First-principles data

| Crystal | Theory | Remark | Density d [g/cc] |
|---|---|---|---|
| 60ZrO2-40BaO glass (mol%) | r2SCAN+rVV10 | a learned potential made the glass | 5.32 |